DFT results

Compound & Case & Method & Remark & ΔE$_{ads}$ for the molecularly adsorbed state (negative = stable) [eV] \\
\hline
clean tungsten (110) surface & tetrakis(dimethylamido)hafnium adsorbed on a full inhibitor layer of 1,2,4-triazole (bound by triazole → C2H3N3*; 2.7 per nm²), less one molecule per cell,, in-plane cell area 1.48 nm² & rev-vdW-DF2//r2SCAN+rVV10 & not checked against measurements & -1.65 \\
clean molybdenum (110) surface & trimethylindium adsorbed on a full inhibitor layer of (dimethylamino)trimethylsilane (bound by SiMe3(NMe2) → SiC5H14N* + ½ H2; 2.0 per nm²), less one molecule per cell,, in-plane cell area 1.54 nm² & r2SCAN+rVV10 & not checked against measurements & -0.73 \\
a-SiO$_2$ with a surface OH coverage of 4.1 per nm² & bis(cyclopentadienyl)dimethylhafnium adsorbed on a full inhibitor layer of (dimethylamino)trimethylsilane (bound by SiMe3(NMe2) + H* → SiC3H9* + C2H7N; 2.8 per nm²), in-plane cell area 1.45 nm² & r2SCAN+rVV10 & not checked against measurements; one patch of a glass that a learned potential made; the slab has a lower form & -0.58 \\
amorphous WO$_3$ slab with a surface OH density of 4.1 per nm², modeling the native oxide on tungsten & H2O adsorbed on a full inhibitor layer of (dimethylamino)trimethylsilane (bound by SiMe3(NMe2) + H* → SiC3H9* + C2H7N; 2.7 per nm²), in-plane cell area 1.46 nm² & ωB97M-V//r2SCAN+rVV10 & r2SCAN+rVV10 missed its lab check on layers' densities and losses; one patch of a glass that a learned potential made & -0.43 \\
clean copper (111) surface & pentanenitrile adsorbed, in-plane cell area 0.88 nm² & rev-vdW-DF2//r2SCAN+rVV10 & this method missed its lab check on desorption & -0.71 \\
NH$_2$/NH-terminated amorphous Si$_3$N$_4$ (4.3 NH$_2$/nm², 4.3 NH/nm²) & bis(cyclopentadienyl)dihydridomolybdenum adsorbed, in-plane cell area 1.16 nm² & r2SCAN+rVV10 & not checked against measurements; one patch of a glass that a learned potential made; the slab has a lower form & -0.87 \\
4H-SiC(0001) surface with one OH group bonded to each topmost Si & MoCl5 adsorbed, in-plane cell area 0.98 nm² & HSE06-D3(BJ)//r2SCAN+rVV10 & not checked against measurements; on the hexagonally stacked one of this polytype's two terraces & -0.61 \\
amorphous Al2O3 with 7.2 OH per nm² & dicarbonyl(cyclopentadienyl)cobalt adsorbed, 1.11 nm² cell & HSE06-D3(BJ)//r2SCAN+rVV10 & not checked against measurements; includes a surface proton's move; one patch of a glass that a learned potential made; the slab has a lower form & -0.94 \\
clean ruthenium (0001) surface & tricarbonyl(trimethylenemethane)ruthenium adsorbed on a full inhibitor layer of trichloro(propyl)silane (bound by Si(nPr)Cl3 → SiC3H7Cl* + 2 Cl*; 1.3 per nm²), in-plane cell area 1.57 nm² & r2SCAN+rVV10 & not checked against measurements; the inhibitors move aside, over an unknown barrier & -1.41 \\
Si(100)-(2×1) with two H per dimer, one on each dimer atom & SiH4 adsorbed, in-plane cell area 1.18 nm² & HSE06-D3(BJ)//r2SCAN+rVV10 & not checked against measurements & -0.29 \\
a-TiO$_2$ with a surface OH coverage of 4.1 per nm² & tetrakis(dimethylamido)hafnium adsorbed on a full inhibitor layer of trimethoxy(propyl)silane (bound by Si(nPr)(OMe)3 + H* → SiC5H13O2* + CH4O; 2.0 per nm²), less one molecule per cell,, in-plane cell area 1.46 nm² & r2SCAN+rVV10 & not checked against measurements; one patch of a glass that a learned potential made & -0.92 \\
amorphous MoO$_3$ with 4.1 × 10¹⁴ OH/cm² (model of Mo native oxide) & H2 adsorbed, in-plane cell area 1.46 nm² & rev-vdW-DF2//r2SCAN+rVV10 & not checked against measurements; one patch of a glass that a learned potential made & -0.12 \\
bare TiSi$_2$(001) in the C54 phase & tricarbonyl(trimethylenemethane)ruthenium adsorbed on a full inhibitor layer of (dimethylamino)trimethylsilane (bound by SiMe3(NMe2) → SiC3H9* + C2H6N*; 1.3 per nm²), less one molecule per cell,, in-plane cell area 1.57 nm² & r2SCAN+rVV10 & not checked against measurements; the adsorbed molecule has taken so much charge that it has all but reacted; the slab has a lower form & -3.18 \\
wurtzite CoO(0001) with 5.7 bridging OH per nm² (a model of cobalt's native oxide) & HfCl4 adsorbed on a full inhibitor layer of acetylacetone (enol) (bound by Hacac + OH* → C5H7O2* + H2O; 2.8 per nm²), 1.40 nm² cell & rev-vdW-DF2//r2SCAN+rVV10 & not checked against measurements; includes a rearrangement of the surface; this method nearly closes the oxide's gap & -1.89 \\
TiN(111), with a full layer of O in the places of the next N, and H on one O in three & butanal adsorbed, 0.93 nm² cell & optB88-vdW//r2SCAN+rVV10 & not checked against measurements & -0.85 \\